- hydroxylated monoclinic HfO2(001), with 7.6 bridging OH per nm², surface O atom (bonded to 2 Hf, and to Sn of the adsorbate; 0.6 Å below the adsorbate-free surface's top heavy atom; one of 2 alike) beside the adsorbed product of the step O-H* + Sn(NMe2)4 → O-Sn(NMe2)3* + HNMe2, coverage 0.95 per nm²: r2SCAN+rVV10 (remark: the product may have lower forms) shortest bond length O-Hf 2.05 Å, longest bond length O-Hf 2.16 Å, bond length O-Sn (to the adsorbate) 2.12 Å